First-principles data

Al3Sc in No. 221, bound S–vacancy pair, with the vacancy on the Sc site, by PBEsol on rescaled r2SCAN geometries (remark: not checked against measurements) => log₁₀ cv for 50% S trapping at 100 °C (cv in vacancies per host atom) -27.0, log₁₀ cv for 50% S trapping at 400 °C (cv in vacancies per host atom) -15.1, log₁₀ cv for 50% S trapping at 800 °C (cv in vacancies per host atom) -9.6